Computed values

Calculations on hexagonal CHfNZr (#187) (2/2 superlattice) with r²SCAN yield a D(E) averaged from about 0.4 eV below to about 0.4 eV above E_F of 0.245 states/eV per atom.
With PBE, we obtain for NbC (P-6m2) a D(E) averaged from about 0.4 eV below to about 0.4 eV above E_F of 0.760 states/eV per atom.
Calculations on rhombohedral AlBi2O6Ru (#146) (1/1 superlattice) with PBEsol (remark: doubtful) yield a D(E) averaged from about 0.4 eV below to about 0.4 eV above E_F of 0.381 states/eV per atom and a spin polarisation in the vicinity of the Fermi level of -62.22 %.
With SCAN, we obtain for CoCuAl (P3m1) a D(E) averaged from about 0.4 eV below to about 0.4 eV above E_F of 0.450 states/eV per atom, a spin polarisation in the vicinity of the Fermi level of -19.58 % and a largest on-site spin moment of 1.564 Bohr magnetons.
With r²SCAN, we obtain for WSiGe (Pmmn) (2 + 2 superlattice) a D(E) averaged from about 0.4 eV below to about 0.4 eV above E_F of 0.174 states/eV per atom.
Calculations on monoclinic Al2GeSiY2 (#12) (2/2 superlattice) with rSCAN yield a D(E) averaged from about 0.4 eV below to about 0.4 eV above E_F of 0.274 states/eV per atom.
Calculations on orthorhombic Ge2NiPd (#26) with PBE yield a D(E) averaged from about 0.4 eV below to about 0.4 eV above E_F of 0.285 states/eV per atom.
With PBEsol, we obtain for ThZn2 (P6/mmm) a D(E) averaged from about 0.4 eV below to about 0.4 eV above E_F of 0.883 states/eV per atom.